clean GaAs(001)(2×4)-β2, reaction Zn(C2H5)2(g) → ZnC2H5* + C2H5* (dissociative adsorption; ZnC2H5 goes to the As atom and C2H5 to the Ga atom) at a threefold atom at the trench's edge and the dimer atom that it bears (bare Ga and bare As), 2.55 nm² cell by RPBE//r2SCAN+rVV10 (remark: not checked against measurements) -> reactant adsorption energy (negative if bound) 0.35 eV, energy of reaction, from isolated reactants to product -0.64 eV
LaF3(0001), ligand transfer F* + HI → I* + HF, which hands I to a top La atom (originally bonded to 9 F), 1.33 nm² cell by r2SCAN+rVV10 (remark: not checked against measurements; other bonds change too) -> reactant adsorption energy before reaction (negative means binding) -0.38 eV, reaction energy from the separated reactants to the separated products -0.15 eV, energy of the adsorbed products relative to the separated reactants, before desorption -0.71 eV, reaction energy of the product desorption step 0.56 eV